DFT results

When a freestanding sheet of Bi$_{2}$Te$_{2}$Se (isotropic in-plane strain of +0.8%) is calculated with PBE0@PBE (remark: doubtful: the k-points may have missed a band edge, or a crossing of bands), the valence band maximum below the vacuum level is 6.09 eV.
When a sheet of PtZrTiS6 is calculated with DFT (PBEsol), the valence band maximum below the vacuum level is 6.17 eV.
We ran HSEsol on a freestanding sheet of TiS$_{3}$ (titanium trisulfide) and found that its valence band maximum below the vacuum level is 5.85 eV.
We ran r2SCAN meta-GGA on a freestanding sheet of NiPtO$_{4}$ (isotropic in-plane strain of +1%) and found that its valence band maximum below the vacuum level is 7.64 eV.
We ran HSEsol on a sheet of AgBiCl4 (on the lattice of NaBiCl4) and found that its valence band maximum below the vacuum level is 7.30 eV.
We ran HSE06@PBE on a sheet of MoSe2 (+1% biaxial strain in its plane) and found that its valence band maximum below the vacuum level is 5.48 eV.
When a sheet of SnGeBi4Te8 (+3% uniaxial strain in its plane, at right angles to a shortest lattice vector, other dimensions held) is calculated with rev-vdW-DF2, the valence band maximum below the vacuum level is 5.13 eV.
When a freestanding sheet of ScFeCl$_{6}$ is calculated with HSE06 hybrid DFT, the valence band maximum below the vacuum level is 8.72 eV.
We ran r2SCAN meta-GGA on a sheet of MgBr2 and found that its valence band maximum below the vacuum level is 7.61 eV.
We ran DFT (PBE) on a sheet of WTe2 (-1.6% uniaxial strain in its plane, at right angles to a shortest lattice vector) and found that its valence band maximum below the vacuum level is 4.68 eV.
When a sheet of ScSbS3 is calculated with revTPSS, the valence band maximum below the vacuum level is 6.06 eV.
When a freestanding sheet of Sb$_{2}$Te$_{3}$ (antimony telluride) (isotropic in-plane strain of +2%) is calculated with PBE+D4, the valence band maximum below the vacuum level is 5.04 eV.
When a freestanding sheet of MoO$_{2}$Br$_{2}$ (molybdenum dibromide dioxide) (isotropic in-plane strain of +1%) is calculated with HSE06@PBE, the valence band maximum below the vacuum level is 7.77 eV.
We ran DFT-LDA on a freestanding sheet of SnSe (tin selenide) (isotropic in-plane strain of +4.8%) and found that its valence band maximum below the vacuum level is 5.05 eV.
When a freestanding sheet of Bi$_{2}$InSbTe$_{6}$ is calculated with PW91 (remark: doubtful), the valence band maximum below the vacuum level is 5.31 eV.
When a freestanding sheet of W$_{2}$Se$_{3}$Te (isotropic in-plane strain of +0.8%) is calculated with RPBE (remark: doubtful), the valence band maximum below the vacuum level is 4.65 eV.
When a sheet of HfSn2Se6 (-0.75% biaxial strain in its plane) is calculated with DFT (PBEsol), the valence band maximum below the vacuum level is 5.76 eV.
When a sheet of HfSnSeS3 (+1.6% uniaxial strain in its plane, at right angles to a shortest lattice vector) is calculated with r2SCAN meta-GGA, the valence band maximum below the vacuum level is 6.79 eV.
When a sheet of GaCl3 is calculated with DFT (PBEsol), the valence band maximum below the vacuum level is 7.88 eV.
We ran r2SCAN meta-GGA on a sheet of GeSnSe4 (on the lattice of ZrSnSe4) and found that its valence band maximum below the vacuum level is 6.14 eV.
When a freestanding sheet of HfSSe (isotropic in-plane strain of +1.5%) is calculated with DFT (PBE), the valence band maximum below the vacuum level is 5.92 eV.
We ran DFT (PBE) on a sheet of WMoO4 and found that its valence band maximum below the vacuum level is 6.50 eV.
When a freestanding sheet of GeSe$_{2}$ (germanium diselenide) is calculated with PBE+SOC, the valence band maximum below the vacuum level is 4.93 eV.
When a freestanding sheet of Zr$_{2}$SSe$_{3}$ is calculated with PBE0@PBE, the valence band maximum below the vacuum level is 6.53 eV.